Task: estimate the Boltzmann equation in r²SCAN+rVV10 result for CdMg2Te3 (Cc).
Answer: ratio of the best direction's lattice thermal conductivity to the worst's at 300 K by the Boltzmann equation in r2SCAN 1.11, lattice thermal conductivity in its worst direction at 300 K by the Boltzmann equation in r2SCAN 4.32 W/(m K), mean width of the phonons, as a share of their frequency, at 300 K by the Boltzmann equation in r2SCAN 1.21 % and mean lattice thermal conductivity at 300 K by the Boltzmann equation in r2SCAN 4.50 W/(m K)